Computed values

Task: estimate the scalar-relativistic r²SCAN result for an isolated pair of neutral He and Ga atoms (lowest electronic state found).
Answer: ε_HOMO(R = 0.3 Å) -5.73 eV, ε_HOMO(R = 0.35 Å) -5.69 eV, ε_HOMO(R = 0.4 Å) -5.63 eV, ε_HOMO(R = 0.45 Å) -5.53 eV, ε_HOMO(R = 0.5 Å) -5.40 eV and ε_HOMO(R = 0.6 Å) -4.76 eV

Task: estimate the scalar-relativistic r²SCAN result for an isolated neutral Mn–Pd atom pair (lowest electronic state found).
Answer: ε_HOMO(R = 2 Å) -4.67 eV

Q: What does scalar-relativistic r²SCAN give for an isolated neutral F–Ru atom pair (lowest electronic state found)?
A: The ε_HOMO(R = 0.5 Å) is -4.69 eV, the ε_HOMO(R = 0.6 Å) is -4.32 eV, the ε_HOMO(R = 0.7 Å) is -4.01 eV, the ε_HOMO(R = 0.8 Å) is -3.78 eV, the ε_HOMO(R = 0.9 Å) is -3.64 eV and the ε_HOMO(R = 1 Å) is -3.75 eV.

Q: What does scalar-relativistic r²SCAN give for an isolated neutral Zn–Pd atom pair (lowest electronic state found)?
A: The ε_HOMO(R = 0.3 Å) is -4.65 eV, the ε_HOMO(R = 0.35 Å) is -5.48 eV, the ε_HOMO(R = 0.4 Å) is -4.89 eV, the ε_HOMO(R = 0.45 Å) is -5.69 eV, the ε_HOMO(R = 0.5 Å) is -4.79 eV and the ε_HOMO(R = 0.6 Å) is -4.89 eV.

Task: estimate the scalar-relativistic r²SCAN result for an isolated neutral B–Ir atom pair (lowest electronic state found).
Answer: ε_HOMO(R = 0.2 Å) -3.63 eV, ε_HOMO(R = 0.25 Å) -3.64 eV, ε_HOMO(R = 0.3 Å) -3.69 eV, ε_HOMO(R = 0.35 Å) -3.85 eV, ε_HOMO(R = 0.4 Å) -4.01 eV and ε_HOMO(R = 0.45 Å) -4.10 eV

Task: estimate the scalar-relativistic r²SCAN result for an isolated neutral F–In atom pair (lowest electronic state found).
Answer: ε_HOMO(R = 0.5 Å) -4.32 eV, ε_HOMO(R = 0.6 Å) -3.82 eV, ε_HOMO(R = 0.7 Å) -3.50 eV, ε_HOMO(R = 0.8 Å) -3.50 eV, ε_HOMO(R = 0.9 Å) -3.41 eV and ε_HOMO(R = 1 Å) -2.98 eV

Task: estimate the scalar-relativistic r²SCAN result for an isolated neutral Co–Ag atom pair (lowest electronic state found).
Answer: ε_HOMO(R = 2.2 Å) -3.64 eV

Q: What does scalar-relativistic r²SCAN give for the Os–Os pair (neutral atoms, isolated) (lowest electronic state found)?
A: The ε_HOMO(R = 0.45 Å) is -2.91 eV, the ε_HOMO(R = 0.5 Å) is -3.52 eV, the ε_HOMO(R = 0.6 Å) is -3.99 eV, the ε_HOMO(R = 0.7 Å) is -3.64 eV, the ε_HOMO(R = 0.8 Å) is -3.71 eV and the ε_HOMO(R = 0.9 Å) is -4.04 eV.